1. bare monoclinic HfO2(001), surface Hf atom (bonded to 5 O, and to O of the adsorbate; 0.9 Å below the adsorbate-free surface's top heavy atom) beside intact adsorbed EtOH, coverage 0.95 per nm²: r2SCAN on r2SCAN+rVV10 geometries (remark: the surface is metastable, as it has a lower form; at best metastable, as a reacted form is lower) ground-state Bader charge of Hf 2.61 e, q_Bader(Hf) with the core hole (hole charge included) 2.75 e